Simulation summary

Q: What does r2SCAN meta-GGA give for SrCaSn (No. 62)?
A: The s11(0 K) is 21.5 1/TPa, the s22(0 K) is 21.2 1/TPa, the s33(0 K) is 23.2 1/TPa, the s12(0 K) is -4.75 1/TPa, the s13(0 K) is -3.54 1/TPa and the s23(0 K) is -8.82 1/TPa.

Task: estimate the r2SCAN meta-GGA result for tetragonal double perovskite Sr2GaSbO6.
Answer: sum of the elastic compliance constants s11 and s12 at 0 K 4.04 1/TPa, s13(0 K) -1.97 1/TPa and s33(0 K) 5.89 1/TPa

Q: What does r2SCAN meta-GGA give for hexagonal ZrO?
A: The sum of the elastic compliance constants s11 and s12 at 0 K is 2.82 1/TPa, the s13(0 K) is -1.06 1/TPa and the s33(0 K) is 3.49 1/TPa.

Task: estimate the r2SCAN+rVV10 result for Ba3SiO (No. 62).
Answer: s11(0 K) 19.3 1/TPa, s22(0 K) 16.9 1/TPa, s33(0 K) 18.4 1/TPa, s12(0 K) -3.74 1/TPa, s13(0 K) -6.43 1/TPa and s23(0 K) -5.19 1/TPa

Q: What does r2SCAN meta-GGA give for ferroelectric orthorhombic ZrO2?
A: The s11(0 K) is 3.50 1/TPa, the s22(0 K) is 3.20 1/TPa, the s33(0 K) is 3.04 1/TPa, the s12(0 K) is -0.98 1/TPa, the s13(0 K) is -0.57 1/TPa and the s23(0 K) is -0.80 1/TPa.

Q: What does r2SCAN meta-GGA give for Ti3GeO8 (C222)?
A: The s11(0 K) is 5.38 1/TPa, the s22(0 K) is 7.00 1/TPa, the s33(0 K) is 5.36 1/TPa, the s12(0 K) is -2.11 1/TPa, the s13(0 K) is -2.08 1/TPa and the s23(0 K) is -2.08 1/TPa.

Task: estimate the r2SCAN meta-GGA result for CaIrO3 (No. 63).
Answer: s11(0 K) 2.75 1/TPa, s22(0 K) 5.75 1/TPa, s33(0 K) 3.49 1/TPa, s12(0 K) -1.05 1/TPa, s13(0 K) -0.19 1/TPa and s23(0 K) -1.84 1/TPa

Q: What does r2SCAN meta-GGA give for hexagonal Ni3N?
A: The sum of the elastic compliance constants s11 and s12 at 0 K is 3.61 1/TPa, the s13(0 K) is -2.06 1/TPa and the s33(0 K) is 5.73 1/TPa.

Q: What does r2SCAN meta-GGA give for La2Pd2O5 (P42/m)?
A: The sum of the elastic compliance constants s11 and s12 at 0 K is 4.11 1/TPa, the s13(0 K) is -1.39 1/TPa and the s33(0 K) is 4.51 1/TPa.

Q: What does r2SCAN meta-GGA give for Fe5SiB2 (No. 140)?
A: The sum of the elastic compliance constants s11 and s12 at 0 K is 2.69 1/TPa, the s13(0 K) is -1.17 1/TPa and the s33(0 K) is 4.31 1/TPa.

Q: What does r2SCAN meta-GGA give for Sc5Sn3 (P63/mcm)?
A: The sum of the elastic compliance constants s11 and s12 at 0 K is 5.00 1/TPa, the s13(0 K) is -1.21 1/TPa and the s33(0 K) is 8.24 1/TPa.

Task: estimate the r2SCAN+U result for Th2S3-type Ti2O3 (No. 62).
Answer: s11(0 K) 2.69 1/TPa, s22(0 K) 3.10 1/TPa, s33(0 K) 3.58 1/TPa, s12(0 K) -0.24 1/TPa, s13(0 K) -1.05 1/TPa and s23(0 K) -0.90 1/TPa

Task: estimate the r2SCAN meta-GGA result for ZnGaAlO4 (No. 74).
Answer: s11(0 K) 3.80 1/TPa, s22(0 K) 3.84 1/TPa, s33(0 K) 5.96 1/TPa, s12(0 K) 0.02 1/TPa, s13(0 K) -2.04 1/TPa and s23(0 K) -2.26 1/TPa

Q: What does r2SCAN meta-GGA give for calcite-type InBO3 (R-3c)?
A: The sum of the elastic compliance constants s11 and s12 at 0 K is 3.01 1/TPa, the s13(0 K) is -1.77 1/TPa and the s33(0 K) is 7.21 1/TPa.

Task: estimate the r2SCAN meta-GGA result for AsPO5 (P212121).
Answer: s11(0 K) 4.15 1/TPa, s22(0 K) 12.7 1/TPa, s33(0 K) 8.28 1/TPa, s12(0 K) -1.16 1/TPa, s13(0 K) -1.22 1/TPa and s23(0 K) -5.77 1/TPa

Task: estimate the r2SCAN meta-GGA result for BaGeO3 (No. 19).
Answer: s11(0 K) 14.6 1/TPa, s22(0 K) 14.9 1/TPa, s33(0 K) 15.6 1/TPa, s12(0 K) -6.00 1/TPa, s13(0 K) -3.31 1/TPa and s23(0 K) -3.96 1/TPa

Q: What does r2SCAN meta-GGA give for chalcopyrite CuInSe2 (No. 122)?
A: The sum of the elastic compliance constants s11 and s12 at 0 K is 15.7 1/TPa, the s13(0 K) is -10.2 1/TPa and the s33(0 K) is 25.7 1/TPa.

Task: estimate the r2SCAN+rVV10 result for chalcopyrite CdSnAs2.
Answer: sum of the elastic compliance constants s11 and s12 at 0 K 14.6 1/TPa, s13(0 K) -8.87 1/TPa and s33(0 K) 23.8 1/TPa

Q: What does r2SCAN meta-GGA give for hexagonal La2O3 (P-3m1)?
A: The sum of the elastic compliance constants s11 and s12 at 0 K is 4.41 1/TPa, the s13(0 K) is -2.78 1/TPa and the s33(0 K) is 11.1 1/TPa.

Q: What does r2SCAN+rVV10 give for AgScP2S6 (No. 163)?
A: The sum of the elastic compliance constants s11 and s12 at 0 K is 8.10 1/TPa, the s13(0 K) is -2.47 1/TPa and the s33(0 K) is 35.6 1/TPa.

Task: estimate the r2SCAN meta-GGA result for YCoGe (No. 62).
Answer: s11(0 K) 6.35 1/TPa, s22(0 K) 6.19 1/TPa, s33(0 K) 10.3 1/TPa, s12(0 K) -0.24 1/TPa, s13(0 K) -2.42 1/TPa and s23(0 K) -3.20 1/TPa

Task: estimate the r2SCAN meta-GGA result for InVO4 (No. 63).
Answer: s11(0 K) 6.65 1/TPa, s22(0 K) 12.5 1/TPa, s33(0 K) 8.50 1/TPa, s12(0 K) -3.39 1/TPa, s13(0 K) -2.47 1/TPa and s23(0 K) -1.72 1/TPa

Q: What does r2SCAN meta-GGA give for Cu2BeGeS4 (No. 121)?
A: The sum of the elastic compliance constants s11 and s12 at 0 K is 8.51 1/TPa, the s13(0 K) is -4.51 1/TPa and the s33(0 K) is 12.7 1/TPa.

Q: What does r2SCAN meta-GGA give for CoNi4 (No. 166)?
A: The sum of the elastic compliance constants s11 and s12 at 0 K is 2.11 1/TPa, the s13(0 K) is -0.58 1/TPa and the s33(0 K) is 2.79 1/TPa.

Task: estimate the r2SCAN+U result for MgVO3 (No. 63).
Answer: s11(0 K) 5.05 1/TPa, s22(0 K) 7.00 1/TPa, s33(0 K) 4.81 1/TPa, s12(0 K) -2.02 1/TPa, s13(0 K) -0.02 1/TPa and s23(0 K) -2.09 1/TPa

Q: What does r2SCAN meta-GGA give for Zr5Sn3B (No. 193)?
A: The sum of the elastic compliance constants s11 and s12 at 0 K is 3.76 1/TPa, the s13(0 K) is -1.06 1/TPa and the s33(0 K) is 5.43 1/TPa.

Q: What does r2SCAN meta-GGA give for chalcopyrite ZnSnP2 (No. 122)?
A: The sum of the elastic compliance constants s11 and s12 at 0 K is 8.81 1/TPa, the s13(0 K) is -4.13 1/TPa and the s33(0 K) is 12.7 1/TPa.

Q: What does r2SCAN+U give for Sc3VO6 (No. 148)?
A: The sum of the elastic compliance constants s11 and s12 at 0 K is 3.68 1/TPa, the s13(0 K) is -2.04 1/TPa and the s33(0 K) is 6.27 1/TPa.

Task: estimate the r2SCAN meta-GGA result for Ta5B6 (No. 65).
Answer: s11(0 K) 1.99 1/TPa, s22(0 K) 1.88 1/TPa, s33(0 K) 2.32 1/TPa, s12(0 K) -0.29 1/TPa, s13(0 K) -0.61 1/TPa and s23(0 K) -0.51 1/TPa

Task: estimate the r2SCAN meta-GGA result for La4Ti3O12 (No. 148).
Answer: sum of the elastic compliance constants s11 and s12 at 0 K 2.92 1/TPa, s13(0 K) -1.15 1/TPa and s33(0 K) 5.04 1/TPa

Q: What does r2SCAN meta-GGA give for MgHgSi2As4 (No. 82)?
A: The sum of the elastic compliance constants s11 and s12 at 0 K is 11.8 1/TPa, the s13(0 K) is -7.28 1/TPa and the s33(0 K) is 20.7 1/TPa.

Q: What does r2SCAN meta-GGA give for Cr2AlC MAX phase (P63/mmc)?
A: The sum of the elastic compliance constants s11 and s12 at 0 K is 2.84 1/TPa, the s13(0 K) is -0.64 1/TPa and the s33(0 K) is 3.32 1/TPa.